Calculated properties

Q: What does HSE06 at r2SCAN's lattice give for a H interstitial neighboring substitutional Mg in cubic diamond (carbon) (charge +1, Cs but nearly C3v symmetry)?
A: The hydrogen–carbon bond distance in the defect center is 1.016 angstrom.

Task: estimate the RPBE at r2SCAN's lattice result for a H interstitial neighboring Al substituting for Si in 4H-silicon carbide (4H polytype, charge 0, Cs symmetry).
Answer: hydrogen–carbon bond distance in the defect center 1.111 angstrom and aluminum–hydrogen bond distance in the defect center 1.717 angstrom